Computed values

compound  system  functional  remark  O 1s core-level binding energy relative to E_F (calibrated against one experimental peak) [eV]
clean RuAl(110) slab  O atom (in OS; bonded to S, and to Al and Ru of the surface) of reacted SOCl2 (split into OS (on Al and Ru) and 2 × Cl (on Al and Ru)), at a coverage of 1.00/nm²  PBEsol ΔSCF on r²SCAN+rVV10 geometries  its lab check passed, but had no case like this; other products may be lower  530.39